Within r2SCAN+rVV10, trigonal Pr$_2$O$_2$Se (#164) is found to have a formation energy of -3.32 eV atom⁻¹.
Within r2SCAN, hexagonal Mg$_2$Ti$_3$O$_8$ (#186) is found to have a formation energy of -3.23 eV atom⁻¹.
Within r2SCAN, orthorhombic Y$_2$NiGaSn$_5$ (#38) is found to have a ρ of 6.97 g/cm3, an energy above the lowest-energy combination of other phases of 44 meV atom⁻¹, a cohesive energy of the solid of 4.04 eV atom⁻¹ and a Fermi-level density of states of 0.35 per eV per atom.
Within r2SCAN with independent particles and HSE06's gap, at 589 nm, cubic Gd$_3$InO$_6$ (#206) (gap: HSE06, wavelength: 589, thickness: 500) is found to have a real part of the refractive index at 589 nm (provided the direct gap exceeds the photon energy) of 2.012 and a birefringence at 589 nm (if below the direct band gap) of 0.000.
Within r2SCAN+rVV10, a monoclinic CaY$_2$Se$_2$S$_2$(001) slab (#10) is found to have a surface formation energy of 0.67 J m-2.
Er2CTe (P63/mmc) was studied in Boltzmann equation in r2SCAN+rVV10 (remark: without scattering by electrons; metallic, and in good metals electrons carry most of the heat; the lattice part leaves out scattering by electrons, so may be too high), where its max-to-min anisotropy ratio of the phonon thermal conductivity at 300 K from r²SCAN BTE calculations equals 1.06, its worst-direction phonon thermal conductivity k$_{ph}$ at 300 K (Boltzmann transport, r2SCAN) equals 7.79 W/mK and its average κ$_{lat}$ (r2SCAN+vdW, 300 K) equals 8.1 W/mK.
Within G₀W₀@r2SCAN, cubic Ti$_3$Pt (#223) is found to have a τ$_e$ at 2 eV (G₀W₀) of 3.8 fs, a single-shot GW inelastic MFP of excited electrons at 2 eV of 1.0 nm, a single-shot GW inelastic MFP of excited electrons at 5 eV of 0.4 nm, a G0W0 hole lifetime at 2 eV of 2.4 fs and a G0W0 hole inelastic mean free path at 2 eV of 0.8 nm.
Within Boltzmann equation in r2SCAN+U, rhombohedral Mo$_2$O$_3$ (#167) (remark: without scattering by spins) is found to have a κ$_{lat}$ anisotropy ratio (max/min) at 300 K from BTE calculations using r2SCAN with a Hubbard U correction of 1.66, a lowest directional κ$_L$ at 300 K (r2SCAN+U, phonon BTE) of 23.68 W/mK and a κ$_l$,avg (300 K, phonon BTE, r2SCAN+U) of 28.88 W/mK.
tetragonal Cu$_9$In$_{11}$Se$_{20}$ (#82) was studied in r2SCAN+rVV10, where its electron band mass equals 1.05 m_0.
Within r2SCAN+rVV10, In4RhNiTm3 (P-6, #174) is found to have a mean atomic volume of 21.0 Å3/atom.
Within r2SCAN+rVV10, Nb$_6$Co$_7$ mu phase is found to have an energy width of the hyperbolic regime of 0.00 eV, a CIELAB chroma of 2, a CIELAB L* of 83, an a* value of 1, a CIE b* of 2 and a lowest plasma energy E$_p$ over electric-field directions of 1.56 eV.
trigonal CsK$_2$Ho(PO$_4$)$_2$ (#164) was studied in r2SCAN (remark: 4f moments left out), where its magnetic moment equals 0.00 μB/atom.
Within r2SCAN, PtZnGe (Pnma) is found to have a G-modulus of 28 GPa and an E-modulus of 76 GPa.
Within r2SCAN, a cubic PdIn(211) slab (#221) is found to have a surface formation energy of 0.99 J m-2.
tetragonal KCaBi (#129) was studied in a calculation of effective masses (r2SCAN on HSE06's structure, without spin-orbit coupling), where its average effective mass of holes equals 2.32 m_0, its smallest principal effective mass of holes equals 1.75 m_0, its m$_h$* along the heaviest direction equals 6.82 m_0, its hole density-of-states effective mass equals 6.51 m_0, its VB1–VB2 splitting at the VBM equals 0.37 eV and its minimum energy spacing between the highest and second-highest valence bands near the band edge equals 0.09 eV.
Within HSE06, trigonal AlGeO$_3$ (#162) is found to have a birefringence at 193 nm from the HSE06 band structure of 0.278 and a HSE06 refractive index at 193 nm of 2.23.
orthorhombic Li$_2$Ti$_3$O$_6$ (#70) was studied in r2SCAN (remark: the magnetic order is undecided), where its magnetic moment equals 0.16 μB/atom.
tetragonal GeV$_3$O$_9$ (#130) was studied in r2SCAN+U, where its calculated smallest direct band-gap energy E$_g$,dir equals 1.41 eV and its calculated E$_g$^SOC equals 1.39 eV.
Within strained cells' stresses (r2SCAN+rVV10), Sc4C3 (I-43d) (temperature: 900, bands: hse06, carriers: electrons, doping: 19) is found to have an input longitudinal modulus for the AMSET calculation of 221 GPa.
Within r2SCAN, an orthorhombic LiSrCu(001) slab (#62) is found to have an E$_{vac}$ − E$_F$ of 2.45 eV.
CaPt5Si2 (Immm) was studied in r2SCAN, where its mean atomic volume equals 16.6 Å3/atom.
Within r2SCAN+U+rVV10, trigonal Hg$_3$TiS$_2$F$_6$ (#164) is found to have a mean atomic volume of 18.4 Å3/atom.
orthorhombic PtGe$_2$ (#58) was studied in r2SCAN, where its bulk modulus equals 126 GPa.
orthorhombic LiSi$_2$N$_3$ (#36) was studied in r2SCAN, where its optical dielectric constant equals 4.02, its lowest optical phonon frequency equals 269 cm⁻¹, its highest Γ-point phonon frequency including LO–TO splitting equals 1224 cm⁻¹ and its reciprocal effective permittivity for polarons (1/ε∞ − 1/ε0) equals 0.1302.
Within r2SCAN+rVV10, an orthorhombic Ga$_5$As$_3$Se$_3$(100) slab (#25) is found to have a surface formation energy of 0.70 J m-2.
Within HSE06, KAlTiO4 (P31c) is found to have a calculated smallest direct band-gap energy E$_g$,dir of 6.01 eV.
orthorhombic Cu$_2$ZnGeSe$_2$S$_2$ (#31) was studied in r2SCAN with independent particles and HSE06's gap, at long wavelengths, where its static birefringence Δn (IPA) equals 0.056 and its independent-particle refractive index in the long-wavelength limit equals 2.76.
orthorhombic ZnGaSnSb$_3$ (#44) was studied in r2SCAN+rVV10, where its visible light transmittance of a film 10 nm thick equals 32 %, its localized surface plasmon resonance quality factor −ε$_1$/ε$_2$ at 1550 nm equals 0.00, its reflectance (1550 nm) equals 41 % and its difference in %R between polarizations (λ = 1550 nm) equals 2 points.
Within Boltzmann equation in the hybrid HSE06, with B's mass set to 40, orthorhombic AlBN$_2$ (#26) (temperature: 300, mass of: B, mass: 40.0) is found to have a HSE06 Boltzmann-transport mean phonon thermal conductivity at 300 K with mass substitution on one element of 49.15 W/mK, a κ$_L$ along the highest-κ$_L$ direction with one element's mass modified (BTE, HSE06, 300 K) of 54.53 W/mK, a lowest directional κ$_L$ at 300 K from the HSE06 phonon Boltzmann transport equation with one element's mass modified of 40.07 W/mK, a κ$_{ph}$ along the most conductive direction divided by κ$_{ph}$ along the least conductive at 300 K (Peierls–Boltzmann equation, HSE06, one element's mass artificially changed) of 1.36, an average isotopically pure lattice thermal conductivity at 300 K (BTE, HSE06, atomic mass of one element changed) of 52.07 W/mK and an average fractional linewidth Γ/ω at T = 300 K from the HSE06 phonon BTE with a fictitious mass for one atomic species of 0.96 %.
Nb5SiB2 (I4/mcm) was studied in r2SCAN, where its magnetic moment equals 0.00 μB/atom.
an orthorhombic Nb$_6$Si$_5$(251) slab (#72) was studied in r2SCAN, where its surface formation energy equals 2.21 J m-2.
monoclinic Ca$_2$Ir$_3$O$_8$ (#12) (non-spin-polarized) was studied in r2SCAN, where its ρ equals 7.73 g/cm3, its cohesive energy of the solid equals 5.33 eV atom⁻¹ and its Fermi-level density of states equals 0.781 per eV per atom.